- H-saturated Si(100)-2×1 (two H per dimer, one on each Si), band of the antisymmetric Hf-O stretch of O bonded to C and Hf (mixed with the O-C stretch of CH3 bonded to O; one mode per cell) at the reacting site after the step Si-H* + Hf(OMe)4 → Si-Hf(OMe)3* + MeOH, computational cell 1.2 nm² in area: rev-vdW-DF2 (remark: not checked against measurements; the product may have lower forms) infrared intensity (per cell, field normal to the surface) 0.0 km/mol
- α-cristobalite SiO2(101) with 4.9 single silanols per nm², band of the torsion of OH bonded to Si (2 modes per cell) at the reacting site after the step O-H* + Hf(OMe)4 → O-Hf(OMe)3* + MeOH, 1.6 nm² cell: rev-vdW-DF2 (remark: not checked against measurements; the product may have lower forms) infrared intensity (per cell, field normal to the surface) 11 km/mol
- β-Si₃N₄(0001) with 6.0 NH₂/nm² and 6.0 NH/nm², band of the symmetric N-H stretch of NH2 bonded to Si (one mode per cell) at the reacting site after the step N-H* + HfI4 → N-HfI3* + HI, computational cell 1.5 nm² in area: DFT-PBEsol (remark: not checked against measurements; the product may have lower forms; rough, from few k-points) infrared intensity (per cell, summed over both in-plane directions) 38 km/mol
- amorphous InGaZnO₄ surface carrying 6.9 × 10¹⁴ OH/cm², band of the bend of OH bonded to two Zn (mixed with the bend of OH bonded to Ga; the higher in wavenumber of 2 such; one mode per cell) at the reacting site after the step O-HfCl3* + H2O → O-HfCl2(OH)* + HCl (earlier: HfCl4 binds at O-H and loses Cl as HCl), computational cell 1.2 nm² in area: rev-vdW-DF2 (remark: not checked against measurements; one small patch, and a learned potential made the glass; other bonds also changed, which the equation doesn't show; the product may have lower forms) infrared intensity (per cell, field normal to the surface) 0.0 km/mol